Calculated properties

At the ωB97M-V//ωB97X-D3(BJ) level, the gas-phase dissociative electron attachment e⁻ + CuCl(SMe2) → Cu(SMe2) + Cl⁻ (remark: not checked against measurements) shows a 0 K thermochemical threshold energy of 1.41 eV.
According to r2SCAN-D4//ωB97X-D3(BJ), the gas-phase dissociative electron attachment e⁻ + AsH2Et → AsH2⁻ + C2H5 (remark: not checked against measurements) has a 0 K thermochemical threshold energy of 1.17 eV.
At the CCSD(T)//ωB97X-D3(BJ) level, electron-impact ion-pair formation of Mg⁺ and F⁻ from gas-phase MgF (remark: not checked against measurements) shows a 0 K thermochemical threshold energy of 8.79 eV.
According to r2SCAN-D4//ωB97X-D3(BJ), the gas-phase dissociative electron attachment e⁻ + SnCl3(NSi2H6) → SnCl2(NSi2H6)⁻ + Cl (remark: not checked against measurements) has a 0 K thermochemical threshold energy of -0.29 eV.
According to ωB97M-V//ωB97X-D3(BJ), the gas-phase dissociative ionization e⁻ + Bi(OMe) → Bi⁺ + OCH3 + 2 e⁻ (remark: not checked against measurements; an atom's spin-orbit lowering may be too small) has a 0 K thermochemical threshold energy of 9.38 eV.
According to r2SCAN-D4//ωB97X-D3(BJ), the gas-phase dissociative ionization e⁻ + GaCl2(dmp) → GaCl2⁺ + dmp + 2 e⁻ (dmp: 3-dimethylaminopropyl) (remark: not checked against measurements) has a 0 K thermochemical threshold energy of 12.17 eV.
At the ωB97M-V//ωB97X-D3(BJ) level, the gas-phase dissociative electron attachment e⁻ + CH2tBu → CH3C(CH)(CH3)2 + H⁻ (parent molecule: neopentyl radical) (remark: not checked against measurements; a ground state's spin is unsure) shows a 0 K thermochemical threshold energy of 3.86 eV.
At the ωB97M-V//ωB97X-D3(BJ) level, the gas-phase dissociative electron attachment e⁻ + MnMe(CO)4 → MnMe(CO)3⁻ + CO (remark: not checked against measurements; the double hybrid and the other functionals disagree) shows a 0 K thermochemical threshold energy of -0.27 eV.